First-principles data

RPBE//r2SCAN+rVV10 predicts that the reaction Mg (adatom) + Ga (top layer) → Mg (top layer) + Ga (adatom) (incorporation of an adatom) on clean GaSb(110) (1.58 nm² cell) (remark: not checked against measurements; includes a rearrangement of the surface) has an incorporation energy (negative if favorable) of -0.26 eV.